First-principles data

| crystal | space group | system | theory | remark | result |
|---|---|---|---|---|---|
| the reaction SiCl2* → SiCl* + Cl* on Sc/Si-terminated ScSi(010) (axes c < a < b) | - | - | rev-vdW-DF2 | the saddle is mainly another motion than the bond's breaking | Si-Cl bond length in the transition state (breaking bond) 2.60 angstrom; magnitude of the imaginary frequency at the transition state in the rigid-slab approximation 39 cm-1; q<sub>ads</sub>(TS), net Bader charge -1.49 e; zero-point energy contribution to the forward activation barrier -0.01 eV |
| P21/c monoclinic phase of HfO<sub>2</sub> with Sc dopants on 12.5% of cation sites and Mo co-dopants on 6.25% | - | zero external stress, random alloy modelled by one Hf<sub>26</sub>Sc<sub>4</sub>Mo<sub>2</sub>O<sub>64</sub> SQS | r2SCAN+rVV10 | - | O effective coordination number 3.3; mean bond length around O 2.109 angstrom |
| Pca2₁ HfO<sub>2</sub> with Y on 6.25% and V on 6.25% of the cation sites | - | no applied stress, one quasirandom Hf<sub>28</sub>Y<sub>2</sub>V<sub>2</sub>O<sub>64</sub> supercell, single-domain homogeneous reversal, Pbcm-mediated, O crossing from one side of the cation planes to the other | LDA | the same calculation in r2SCAN+rVV10 missed its lab check; real films switch at far lower fields | E<sub>c</sub> (intrinsic, max. path slope, forward) 15.7 MV/cm; intrinsic switching field from the maximum slope of the energy path, backward 14.5 MV/cm |
| beta-Ga<sub>2</sub>O<sub>3</sub> | - | zinc–lithium defect pair (Zn<sub>Ga</sub>–Li<sub>i</sub>), charge +1, spin 1/2, on the Ga site with 4 O at a mean 1.84 Å, about C1 symmetry, nucleus: Ga with 4 O at 1.82 to 1.89 Å, 3.24 Å from the atom with the most spin | HSE06 | - | ⁶⁹Ga quadrupolar coupling constant C<sub>Q</sub> 24.7 MHz; nuclear quadrupole coupling asymmetry η 0.80; ∫(ρ↑ − ρ↓) dV over the atom's Voronoi cell -0.003 electrons; site-projected net spin of s character (PAW sphere) -0.002 electrons; local p-channel spin population (PAW-sphere projection) -0.003 electrons; d-projected spin magnetization within the atom's PAW sphere 0.002 electrons |
| one Sc atom on suspended single-layer 1H-MoTe<sub>2</sub> with one O substituting for Te on the upper side | - | - | r2SCAN+rVV10 | this method missed its lab check; the highest hop lies on one face, not in the crossing | transition-state energy relative to the isolated atom, for passage through the sheet -1.53 eV; transition-state energy for passing through the sheet, relative to bulk Sc 2.67 eV; relative energy of the pass-through transition state (zero: adatom on pristine sheet) 0.33 eV |
| reaction TiCpCl3* → Ti(cyclo[CCHCHCHCH])Cl3* + H* on Si-terminated C54-TiSi2(111) precovered with 5.1 I per nm² | - | surface cell area 1.36 nm² | rev-vdW-DF2 | this method missed its lab check on clean surfaces' barriers; the barrier may be too high, as the path starts above the reactants' lowest state; the surface itself rearranges; the layer rearranges into a higher form than its reference, and a lower one may exist | energy barrier for the surface reaction from the adsorbed initial state 1.61 eV; apparent activation energy relative to the gas-phase reactant 1.03 eV; transition-state energy relative to that on the clean surface, both referenced to the gas phase 0.67 eV |
| wurtzite AlN | P63mc | Co on Al's site, net spin 5 μB at charge +1 and 4 μB at charge 0 | r2SCAN | such energies were too low in their lab check | vertical emission energy for recombination of a conduction band electron with the defect in charge state +1 3.84 eV; vertical photoionisation energy for electron release from charge state 0 4.84 eV; vertical emission energy for radiative hole capture at charge state 0 0.07 eV; vertical excitation energy from the VBM to the defect level, initial charge state +1 1.06 eV |
| tetragonal NbAl<sub>3</sub> | No. 139 | nitrogen interstitial (N<sub>i</sub>), p(N<sub>2</sub>) = 1 bar, compound formation neglected | r2SCAN+rVV10 on rescaled r2SCAN geometries | not checked against measurements | log₁₀ solubility of N (N/host atomic ratio) at 100 °C -12.6; log₁₀ solubility of N (N/host atomic ratio) at 400 °C -9.1; log₁₀ solubility of N (N/host atomic ratio) at 800 °C -7.4 |
| a free-standing (010) film of 6 cation layers cut from antipolar orthorhombic (Pbca) Hf0.5Zr0.5O2 | - | indexed on a 10.0 × 5.2 × 5.1 Å cell, Hf and Zr in alternate planes, with 2 × (O replaced by 2 F) on each face per 51 Å² cell | r2SCAN+rVV10 | not checked against measurements; the k-mesh can miss a band edge | ionisation potential referenced to the higher of the two faces' vacuum levels 8.25 eV; ionization energy of the surface with the lower vacuum level 8.08 eV; χ (face with higher E<sub>vac</sub>) 3.91 eV; electron affinity E<sub>ea</sub> of the termination with the lower vacuum energy 3.74 eV; calculated band gap E<sub>g</sub> (counting any surface states) 4.33 eV |
| Si | - | nitrogen–carbon defect pair (N<sub>Si</sub>–C<sub>i</sub>), N↑ − N↓ equivalent to 1 μB at q = 0 and 0 μB at q = -1 | HISS | such values missed their lab check | free-to-bound emission linewidth at 0 K (hole capture in charge state -1) 0.20 eV |
| short-circuited Pt/PbTiO<sub>3</sub>/Pt heterostructure (tetragonal P4mm film, all layers (001)-oriented) | - | thickness 17 cation planes, TiO<sub>2</sub> ends, fcc Pt electrodes strained to the ferroelectric, ideal sharp monodomain model, complete Al replacement of the top interface's outermost cations, P pointing toward the top interface | r2SCAN+rVV10 | not checked against measurements | out-of-plane strain at the film center relative to bulk with the same in-plane lattice parameters -1.5 %; avg. out-of-plane polar cation–anion offset (bulk) 0.41 angstrom |
| isolated HF molecule on free-standing 1L h-BN with an 16-atom pyrene-type pore whose 10 rim atoms are each bonded to one H | - | through-sheet diffusion saddle point, relaxed defect differs above and below, one side chosen as upper | r2SCAN+rVV10 | - | smallest separation between hydrogen in the molecule and nitrogen in the sheet 2.60 angstrom; smallest separation between fluorine in the molecule and nitrogen in the sheet 3.12 angstrom; r(F-H) of the molecule 0.935 angstrom; mean in-plane displacement of the closest H atoms away from the guest (opening widening) 0.03 angstrom; mean in-plane displacement of the closest N atoms away from the guest (opening widening) 0.02 angstrom; max. atomic displacement (sheet) 0.78 angstrom |